Simulation summary

| compound | space group | case | functional | remark | result | lab value |
|---|---|---|---|---|---|---|
| CrF3 | Cmcm | - | r2SCAN+U | - | ΔHf -3.03 eV per atom | CrF3 (R-3c): formation enthalpy = -265 kcal/mol (298.15 K) |
| monoclinic K2SnSi3O9·H2O | P21/c, No. 14 | (011) face | r2SCAN | - | E_vac − E_VBM 5.37 eV | - |
| CrRh3O6 | R3 | temperature: 300, mass of: Cr, mass: 69.7 | Boltzmann equation in r2SCAN, with Cr's mass set to 69.7 | without scattering by spins | r2SCAN Boltzmann-transport lattice thermal conductivity κ_lat at 300 K, averaged over x, y and z, with the mass of one element artificially changed 56.25 W/mK; largest principal value of the r2SCAN BTE lattice thermal conductivity tensor at 300 K with the mass of one element artificially altered 58.84 W/mK; lowest directional κL at 300 K (r2SCAN, phonon BTE, mass of one element altered) 54.95 W/mK; lattice thermal conductivity anisotropy κ_max/κ_min at 300 K with one element's mass changed (BTE, r2SCAN) 1.07; isotopically pure average lattice thermal conductivity at 300 K (r2SCAN, BTE, one element's mass changed) 56.52 W/mK; lattice thermal conductivity along the a axis at 300 K from the Boltzmann transport equation in r2SCAN with the atomic mass of one element changed 54.95 W/mK | - |
| hexagonal S2 Sn1 W1 | P63/mmc, No. 194 | - | r2SCAN+rVV10 | - | ΔHf -0.51 eV per atom | - |
| orthorhombic Al1 Cu1 Hg2 Te4 | Pmn21, No. 31 | temperature: 300, bands: hse06, carriers: electrons, doping: 19 | AMSET without the carriers' screening of phonons (r2SCAN's bands fitted to HSE06's, with spin-orbit coupling) | - | Seebeck coefficient calculated with AMSET at 300 K and an electron concentration of 10¹⁹ cm⁻³ -61 uV/K; peak n-type thermoelectric power factor S²σ at 300 K from AMSET 3.5 μW/(cm K²); maximum n-type power factor along the best axis at 300 K (AMSET) 4.2 μW/(cm K²); thermoelectric power factor (PF) anisotropy ratio, best/worst axis, with electron doping optimised for the best axis (AMSET, T = 300 K) 1.3; ZT at optimal n-type doping (T = 300 K, assumed κL) 0.10 | - |
| NdYO2(O2) | Cm | (001) surface | r2SCAN | - | E_surf 1.01 J m⁻² | - |
| orthorhombic Cu1 Lu1 Ni2 Zn2 | Cmmm, No. 65 | - | PBEsol | - | smallest principal value of the phonon-limited resistivity tensor at 300 K with spin-orbit coupling (SOC) 7.43 μΩ-cm; ρ_max/ρ_min over crystal directions (SOC included) 1.70; Ziman electron-phonon resistivity at 77 K with SOC 1.72 μΩ-cm; phonon-limited (1/ρ)(dρ/dT) at T = 300 K (with SOC) 0.357 % per K; Drude scattering time τ at 300 K (with SOC) 16.9 fs; plasma frequency (PBEsol+SOC) 5.37 eV | - |
| AgAlTeSe | I212121 | (101) surface | r2SCAN+rVV10 | - | E_surf 0.50 J m⁻² | - |